AgAlP2S6 monolayer, CuInP2S6 structure type, upward-pointing dipole, relaxed from a polar starting structure; r2SCAN+rVV10 (remark: not checked against measurements; it has no polar well); Ag-S distance (Ag with 6 neighbors): 2.74 Å; Al-S distance (Al with 6 neighbors): 2.46 Å